* Ti(N(CH3)2)4 adsorbed on Si-terminated C49-TiSi2(021) (axes a < c < b): r2SCAN+rVV10//rev-vdW-DF2 (remark: the same calculation in rev-vdW-DF2 missed its lab check on binding energies) free energy of adsorption with harmonic vibrational contributions at 200 °C and 10 Pa -0.06 eV, free energy of adsorption with harmonic vibrational contributions at 300 °C and 10 Pa 0.33 eV, free energy of adsorption with harmonic vibrational contributions at 400 °C and 10 Pa 0.72 eV
* dissociative electron ionisation of an isolated MoFCl₃ molecule giving neutral MoFCl₂, Cl⁺ and 2 outgoing electrons: r2SCAN-D4//ωB97X-D3(BJ) (remark: not checked against measurements) Eth (thermochemical, 0 K) 16.65 eV
* In-Ga-Zn oxide (amorphous, 2:1:2 metal atomic ratio), O atom (bonded to 1 In and 2 Ga; 2.70 Å from the defect) at interstitial H (charge -1; as H on metal; nearest metals Ga at 1.6 Å, Ga at 2.1 Å, Zn at 2.9 Å, Ga at 3.2 Å and Ga at 3.2 Å): LAK on r2SCAN geometries (remark: such values missed their lab check; a learned potential made the glass; usually not the lowest form at this charge) electric quadrupole coupling constant C_Q of the O-17 nucleus 5.44 MHz
* antipolar orthorhombic (Pbca) ZrO2 with Sr on 6.25% of the cation sites and compensating vacancies on 3.12% of the O sites, with the dopants filling adjacent cation planes in turn, normal to the polar phase's b axis, supercell of Zr₃₀Sr₂O₆₂, σij = 0 for all components: r2SCAN+rVV10 (remark: not checked against measurements) relative energy with respect to the ferroelectric Pca2_1 phase -14.1 meV per formula unit
* gaseous trimethoxy(phenyl)silane (SiPh(OMe)3), O atom (bonded to C and Si; one of 3 alike), one molecule in free space: r2SCAN+rVV10 bonded O–C distance 1.42 angstrom, bonded O–Si distance 1.63 angstrom
* gas-phase abstraction reaction of H atoms with SiH₃N(CH₃)₂ to give SiH₃N(CH₂)(CH₃) and H₂: PBE0-D3(BJ)//ωB97X-D3(BJ) ΔHr(T = 298 K) -46.3 kJ/mol
* bcc Nb Σ57 (558)[11̄0] symmetric tilt grain boundary: DFT (r2SCAN) (remark: not checked against measurements; may depend on the cell's size) work of separation from the relaxed surface energies of the pristine crystal 4.30 J/m2
* the reaction Cu(Cp)* → Cu* + (Cp)* on Al-terminated θ-CuAl2(001): harmonic transition-state theory on RPBE//rev-vdW-DF2 (remark: the surface itself rearranges; the saddle has no imaginary mode on a rigid slab) 300 °C reverse rate constant per site at unit coverages, log10(k/s⁻¹) 9.9
* Al in place of one Ir atom 0.3 Å below the Al/Ir-terminated IrAl(110) surface: RPBE on rescaled rev-vdW-DF2 geometries (remark: the same calculation in rev-vdW-DF2 missed its lab check on pure metals) E_f(Al_Ir) with respect to solid Al and Ir 0.30 eV, segregation energy relative to the equivalent site 4.4 Å below the surface (negative if this site is favored) -1.50 eV
* Cs atom adsorbed on free-standing defective graphene with a tetravacancy, one C and its first-neighbour shell being absent: rev-vdW-DF2 on r2SCAN+rVV10 geometries (remark: the same calculation in r2SCAN+rVV10 missed its lab check) depth of the deepest binding site below the free-atom energy (positive if bound) 2.99 eV, transition-state energy relative to the isolated atom, for passage through the sheet 3.97 eV, energy at the global minimum site vs. adatom on the pristine sheet -1.46 eV, energy difference between the penetration transition state and an adatom on the pristine sheet, positive if the transition state is higher 5.50 eV
* O-site F dopant in amorphous InGaZnO (In/Ga/Zn = 2/3/1), O site, d(O–Ga) = 1.95, 2.12 Å and d(O–In) = 2.13, 2.30 Å in the pristine structure: HSE06 (relaxed in HSE06) (remark: a learned potential made the glass; not checked against measurements; one site in one model) charge-state transition level (+/-) under the CBM -0.39 eV
* N + Nb system (two neutral atoms in free space), lowest electronic state found, head-on collision, vs. center-of-mass energy: scalar-relativistic PBE0 (remark: not checked against measurements) turning-point distance for a collision energy of 1000 eV 0.4175 angstrom, turning-point distance for a collision energy of 3000 eV 0.2702 angstrom